First-principles data

formula  symmetry  theory  ΔHf [eV/atom]
Bi2CuO4  No. 139  r2SCAN+U  -1.1